First-principles data

Crystal  Symmetry  Case  Theory  Remark  ²⁹Si isotropic hyperfine coupling constant [MHz]  ²⁹Si dipolar hyperfine coupling T (A∥ = a$_{iso}$ + 2T) [MHz]
diamond cubic Si  Fd-3m  Ir on Si's site, charge 0, spin 1/2, about C3v symmetry, nucleus: Si with 4 Si at 2.35 to 2.36 Å, 6.01 Å from the atom with the most spin, mean of 3 alike  DFT-HSE06  the isotropic part lacks core polarization  -15.8  -2.17